[r²SCAN+rVV10] C2H4LiO5P in P21/c, (001) surface, ending in H over LiO: computed electronic band gap of the surface = 5.58 eV